BeZnGe2As4 (space group I-4), (100) facet, 13.8 Å slab by HSE06 -> ionization energy 5.46 eV
SrRhSn (space group P4/nmm), neutral Rh vacancy, 24-atom cell by r2SCAN -> mean outward shift of the defect site's first shell of neighbours -0.158 Å, largest shift of a host atom 0.193 Å
Hf2ZrCN2 (space group Immm), (010) facet, 11.4 Å slab by r2SCAN -> surface energy 1.71 J/m²
Cr3Fe3GeAs2 (space group P-62m), (10-10) facet, 20.4 Å slab by PBEsol -> density of states within about 0.2 eV of the Fermi level 0.890 states/eV per atom, spin polarisation near the Fermi level 23.92 %, largest spin moment on one atom 2.737 μB
Cu2GeS2Se (space group Imm2), (010) facet, 11.2 Å slab by r2SCAN -> ionization energy 4.67 eV
ScFeGe (space group P4/nmm), neutral Sc vacancy (V_{Sc}), 24-atom supercell, referenced to the pure elements by HSE06 (remark: doubtful: it includes the strain energy of another functional's geometry) -> formation energy 3.43 eV
LaUAs2 (space group P4/mmm), (110) facet, 11.8 Å slab by PBEsol -> magnetic moment 0.63 μB per atom
Mg2Ga2S2Se3 (space group P-3m1), sheet, 2 layers by PET-OMat-S+D3(BJ) (machine-learned potential) -> cleavage energy 0.29 J/m²
ThRuSi3 (space group I4mm), (100) facet, 8.4 Å slab by r2SCAN+SOC -> surface energy 1.52 J/m²
Sn2SSe3 (space group R-3m), sheet, 2 layers by LDA -> ionization energy 6.16 eV
Sc5ZrIn4 (space group P4/mmm), (110) facet, 4.6 Å slab by LDA -> density of states within about 0.2 eV of the Fermi level 1.381 states/eV per atom
La2Pd6B (space group P-3m1), (0001) facet, 10.6 Å slab by r2SCAN -> density of states within about 0.2 eV of the Fermi level 0.272 states/eV per atom